Crystal	Method	Remark	Migration barrier of the pair of substitutional S and a vacancy on Cu sites (along [001]) [eV]	Migration barrier of the pair of substitutional S and a vacancy on Cu sites (along [1-40]) [eV]	Migration barrier of the S interstitial or interstitialcy (along [001]) [eV]
S diffusion along the Σ17 (410)[001] symmetric tilt grain boundary in fcc Cu	RPBE	the same calculation in r2SCAN missed its lab check	0.72	1.15	0.34